{"compound": "interstitial oxygen in amorphous indium zinc oxide (In:Zn = 1:2)", "system": "at a site where it rests at charge 0 as a peroxide ion, with O bonded to Zn at 1.97 Å, Zn at 2.08 Å, and O bonded to In at 2.13 Å, In at 2.23 Å, Zn at 2.42 Å, Fermi level at the conduction band minimum, against ½O2", "method": "r2SCAN", "remark": "a learned potential made the glass; not checked against measurements, and a related check on crystals missed; one site in one model; includes a lasting rearrangement of the glass", "formation energy (charge -2) [eV]": 0.14}
{"compound": "interstitial C near the interface of SiO2 on the polar faces of 4H-SiC (model 3)", "system": "1.5 Å into the 4H-SiC from interface 1, the Si face, (0001), of 4H-SiC against SiO2, bonded to 2 C + 1 Si at charge +2, bonded to 1 C + 3 Si at charge -2, Fermi level at the VBM of 4H-SiC, against graphite", "method": "HSE06", "remark": "one site in one model; the defect moves or rebonds away from this site; its depth differs with its charge; not checked against measurements", "formation energy (charge +1) [eV]": 3.31}
{"compound": "O vacancy in amorphous In–Al–Zn–O with a cation ratio In:Al:Zn of 3:1:2", "system": "averaged across sites, EF at the CBM, relative to half the O2 energy", "method": "HISS", "remark": "a learned potential made the glass; not checked against measurements; some of its traps are shallow in r2SCAN, and may ionise in a larger cell", "formation energy (charge 0) [eV]": 4.01}
{"compound": "atomic Al adsorbed on Al/Cu-terminated η2-CuAl(001) (axes b < c < a)", "method": "rev-vdW-DF2", "remark": "this method missed its lab check", "formation energy (against Al(s)) [eV]": 0.15}